First-principles data

At the ωB97M-V//ωB97X-D3(BJ) level, the gas-phase electron-impact dissociative ionization TeO₂ + e⁻ → O⁺ + TeO + 2e⁻ (remark: not checked against measurements) shows a 0 K thermochemical limit for the reaction of 17.36 eV.
At the r2SCAN-D4//ωB97X-D3(BJ) level, the gas-phase dissociative electron attachment e⁻ + Ir(C5Me5)(cod) → Ir(cod) + C5Me5⁻ (cod: 1,5-cyclooctadiene) (remark: not checked against measurements) shows a 0 K thermochemical limit for the reaction of 3.63 eV.
According to r2SCAN-D4//ωB97X-D3(BJ), the gas-phase dissociative ionization e⁻ + PCl2(OEt) → PCl2 + OEt⁺ (rearranged) + 2 e⁻ (remark: not checked against measurements) has a 0 K thermochemical limit for the reaction of 9.89 eV.
According to ωB97M-V//ωB97X-D3(BJ), the reaction SnF₂Cl₂(g) + e⁻ → SnFCl₂⁺(g) + F(g) + 2e⁻ (remark: not checked against measurements) has a 0 K thermochemical limit for the reaction of 13.63 eV.
At the PBE0-D3(BJ)//ωB97X-D3(BJ) level, dissociative electron attachment to gas-phase GeOF₂ yielding GeF₂⁻ + O (remark: not checked against measurements) shows a 0 K thermochemical limit for the reaction of 1.99 eV.
According to B2GP-PLYP-D3(BJ)//ωB97X-D3(BJ), F⁻ production by DEA to gas-phase SiF(NCO) with Si(NCO) as the neutral fragment (remark: not checked against measurements) has a 0 K thermochemical limit for the reaction of 2.92 eV.
According to r2SCAN-D4//ωB97X-D3(BJ), the reaction ReOF₅(g) + e⁻ → ReOF₄⁺(g) + F⁻(g) + e⁻ (remark: not checked against measurements) has a 0 K thermochemical limit for the reaction of 10.03 eV.
At the CCSD(T)//ωB97X-D3(BJ) level, the gas-phase electron-impact dissociative ionization SiFCl₃ + e⁻ → F⁺ + SiCl₃ + 2e⁻ (remark: not checked against measurements) shows a 0 K thermochemical limit for the reaction of 24.00 eV.
According to PBE0-D3(BJ)//ωB97X-D3(BJ), the gas-phase dissociative electron attachment e⁻ + InMe2(OiPr) → InMe(OiPr)⁻ + CH3 (remark: not checked against measurements) has a 0 K thermochemical limit for the reaction of 0.85 eV.
According to r2SCAN-D4//ωB97X-D3(BJ), the EI fragmentation VF + e⁻ → F⁺ + V + 2e⁻ in the gas phase (remark: not checked against measurements; a ground state's spin is unsure) has a 0 K thermochemical limit for the reaction of 23.75 eV.
According to CCSD(T)//ωB97X-D3(BJ), the gas-phase ion-pair formation e⁻ + TeO2Cl → TeO2⁺ + Cl⁻ + e⁻ (remark: not checked against measurements; spin-contaminated) has a 0 K thermochemical limit for the reaction of 8.35 eV.
At the CCSD(T)//ωB97X-D3(BJ) level, the reaction GaF₂(NH₂)(g) + e⁻ → GaF(NH₂)⁺(g) + F⁻(g) + e⁻ (remark: not checked against measurements) shows a 0 K thermochemical limit for the reaction of 10.04 eV.